| formula | symmetry | case | functional | median ħω of optical transitions [eV] |
|---|---|---|---|---|
| Cu2AlBS4 | Aem2 | - | DSH | 7.448 |
| CS2 | Cmce | at 2 GPa | rev-vdW-DF2 | 3.781 |